Computed values

Task: estimate the rev-vdW-DF2 result for the band of the antisymmetric C-H stretch of CH2 bonded to Al and C (mixed with the antisymmetric C-H stretch of CH3 bonded to C; one mode per cell) at the reacting site after the step O-H* + AlEt3 → O-AlEt2* + C2H6 on hydroxylated m-HfO₂(1̄11) surface (OH coverage: 2.3 nm⁻² terminal, 2.3 nm⁻² bridging) (1.3 nm² cell) (remark: such values missed their lab check in r2SCAN+rVV10; the product may have lower forms).
Answer: harmonic wavenumber 2931 cm⁻¹